## intermetallic V3Co in Pm-3n, Pb-on-vanadium substitution (Pb_V), 1-in-24 replacement
PBEsol results
DOS within ~0.4 eV of E_F: 1.037 states/eV per atom